Formula; Case; Functional; Remark; Result
bare α-Al2O3(0001); "surface Al atom (bonded to 3 O, and to P of the adsorbate; 0.2 Å above the adsorbate-free surface's top heavy atom) beside intact adsorbed PCl3, coverage 0.73 per nm²"; HSE06 ΔSCF on r2SCAN+rVV10 geometries; "its lab check passed, but had no case like this; its calibration, in a metal, may not carry over; at best metastable, as a reacted form is lower"; BE(Al 2p3/2) relative to E_vac of the surface prior to adsorption (single-line experimental calibration) 78.39 eV
AlN(0001), with three F for every four top Al atoms; "surface Al atom (bonded to F and 3 N; 1.7 Å below the adsorbate-free surface's top heavy atom) beside intact adsorbed HBr, coverage 1.00 per nm²"; r2SCAN ΔSCF on r2SCAN+rVV10 geometries; "its lab check passed, but had no case like this; the slab has an unscreened polarization field; the slab's own field lowers the top's lines by roughly 0.55 eV against the substrate's; its calibration, in a metal, may not carry over; at best metastable, as a reacted form is lower; a bond of the surface opens"; BE(Al 2p3/2) relative to E_vac of the surface prior to adsorption (single-line experimental calibration) 79.72 eV
pristine GaAs (110) facet; Al atom (bonded to O and 2 C, and to As of the surface) of intact adsorbed AlMe2(OiPr), surface concentration Γ = 0.74 nm⁻²; HSE06 ΔSCF on r2SCAN+rVV10 geometries; "its lab check passed, but had no case like this; its calibration, in a metal, may not carry over"; BE(Al 2p3/2) relative to E_vac of the surface prior to adsorption (single-line experimental calibration) 78.02 eV
adsorbate-free Al (111) facet; "surface Al atom (bonded to 9 Al, and to Pt of the adsorbate; 0.2 Å above the adsorbate-free surface's top heavy atom) beside reacted Pt(MeCp)Me3 (split into C3H9Pt (on Al) and C6H7 (on Al)), surface concentration Γ = 0.91 nm⁻²"; PBEsol ΔSCF on r2SCAN+rVV10 geometries; "its lab check passed, but had no case like this; other products may be lower"; "EB(Al 2p3/2) (EF = 0, calibrated to one experimental line) 73.11 eV; Al 2p3/2 binding energy shift relative to the substrate peak 0.46 eV"
Ru(0001) surface with a monolayer of hydrogen adsorbed at fcc hollow sites; Al atom (bonded to 3 N, and to Ru of the surface) of intact adsorbed Al(NMe2)3, surface concentration Γ = 0.99 nm⁻²; PBEsol ΔSCF on r2SCAN+rVV10 geometries; "its lab check passed, but had no case like this; its calibration, in a metal, may not carry over; a bond of the surface opens"; EB(Al 2p3/2) (EF = 0, calibrated to one experimental line) 72.73 eV
Si3N4(10-10) (β phase, NH2: 4.5 nm⁻², NH: 4.5 nm⁻²); Al atom (bonded to 3 C, and to N of the surface) of intact adsorbed AlMe3, surface concentration Γ = 0.76 nm⁻²; r2SCAN ΔSCF on r2SCAN+rVV10 geometries; "its lab check passed, but had no case like this; its calibration, in a metal, may not carry over"; BE(Al 2p3/2) relative to E_vac of the surface prior to adsorption (single-line experimental calibration) 76.53 eV
bare W(110); Al atom (bonded to 2 C and Cl, and to 3 W of the surface) of intact adsorbed AlMe2Cl, coverage 0.88 per nm²; PBEsol ΔSCF on r2SCAN+rVV10 geometries; "its lab check passed, but had no case like this; its calibration, in a metal, may not carry over; at best metastable, as a reacted form is lower"; EB(Al 2p3/2) (EF = 0, calibrated to one experimental line) 72.70 eV
bare Ge(100), with buckled dimers (p(2×2)); Al atom (bonded to 3 C, and to Ge of the surface) of intact adsorbed AlEt3, coverage 0.78 per nm²; PBEsol ΔSCF on r2SCAN+rVV10 geometries; "its lab check passed, but had no case like this; its calibration, in a metal, may not carry over; at best metastable, as a reacted form is lower"; BE(Al 2p3/2) relative to E_vac of the surface prior to adsorption (single-line experimental calibration) 76.34 eV
hydroxylated m-HfO2(001) slab with 7.6 bridge-bonded OH per nm² of surface; "Al atom (in CH3AlCl; bonded to C and Cl, and to 3 O of the surface) of the adsorbed product of the step O-H* + AlMe2Cl → O-AlMeCl* + CH4, surface concentration Γ = 0.95 nm⁻²"; HSE06 ΔSCF on r2SCAN+rVV10 geometries; "its lab check passed, but had no case like this; its calibration, in a metal, may not carry over; the product may have lower forms"; BE(Al 2p3/2) relative to E_vac of the surface prior to adsorption (single-line experimental calibration) 78.57 eV
bare Mo(110); "Al atom (in C2H6Al; bonded to 2 C, and to 3 Mo of the surface) of the adsorbed product of the step AlHMe2 → AlMe2* + H*, coverage 0.89 per nm²"; RPBE ΔSCF on r2SCAN+rVV10 geometries; "its lab check passed, but had no case like this; its calibration, in a metal, may not carry over; the product may have lower forms"; EB(Al 2p3/2) (EF = 0, calibrated to one experimental line) 72.30 eV
adsorbate-free Cu (111) facet; Al atom (bonded to 3 H and N, and to 3 Cu of the surface) of intact adsorbed AlH3(NEtMe2), surface concentration Γ = 1.14 nm⁻²; RPBE ΔSCF on r2SCAN+rVV10 geometries; "its lab check passed, but had no case like this; its calibration, in a metal, may not carry over; at best metastable, as a reacted form is lower"; EB(Al 2p3/2) (EF = 0, calibrated to one experimental line) 73.33 eV
Ir(111), with a quarter layer of O in fcc hollows (2×2); Al atom (bonded to 3 H and N) of intact adsorbed AlH3(NMe3), coverage 0.98 per nm²; r2SCAN ΔSCF on r2SCAN+rVV10 geometries; "its lab check passed, but had no case like this; its calibration, in a metal, may not carry over; at best metastable, as a reacted form is lower"; EB(Al 2p3/2) (EF = 0, calibrated to one experimental line) 71.91 eV
pristine TiN (100) facet; "Al atom (in C4H10Al; bonded to 2 C, and to N and Ti of the surface) of the adsorbed product of the step AlEt3 → AlEt2* + Et*, surface concentration Γ = 0.86 nm⁻²"; r2SCAN ΔSCF on r2SCAN+rVV10 geometries; "its lab check passed, but had no case like this; its calibration, in a metal, may not carry over; the product may have lower forms"; EB(Al 2p3/2) (EF = 0, calibrated to one experimental line) 72.46 eV
hydroxylated m-ZrO2(-111) slab with 4.5 bridge-bonded OH per nm² of surface; Al atom (bonded to 3 Cl, and to 2 O of the surface) of intact adsorbed AlCl3, surface concentration Γ = 0.75 nm⁻²; PBEsol ΔSCF on r2SCAN+rVV10 geometries; "its lab check passed, but had no case like this; its calibration, in a metal, may not carry over; a bond of the surface opens"; BE(Al 2p3/2) relative to E_vac of the surface prior to adsorption (single-line experimental calibration) 79.03 eV
bare NiAl(110); "surface Al atom (bonded to 6 Ni and 2 Al, and to Cl of the adsorbate; 0.1 Å above the adsorbate-free surface's top heavy atom; one of 4 alike) beside intact adsorbed NbCl5, coverage 1.08 per nm²"; r2SCAN ΔSCF on r2SCAN+rVV10 geometries; "its lab check passed, but had no case like this; its calibration, in a metal, may not carry over"; EB(Al 2p3/2) (EF = 0, calibrated to one experimental line) 72.81 eV
α-cristobalite SiO2 (101) with silanol number αOH = 4.9 nm⁻² (single silanols); "Al atom (in C3H11AlNO3; bonded to H, O and N, and to O of the surface) of the adsorbed product of the step O-AlH2(NMe3)* + O3 → O-AlH(NMe3)(OOOH)* (earlier: AlH3(NMe3) binds at O-H and loses H as H2), surface concentration Γ = 0.61 nm⁻²"; HSE06 ΔSCF on r2SCAN+rVV10 geometries; "its lab check passed, but had no case like this; its calibration, in a metal, may not carry over; the product may have lower forms"; BE(Al 2p3/2) relative to E_vac of the surface prior to adsorption (single-line experimental calibration) 79.98 eV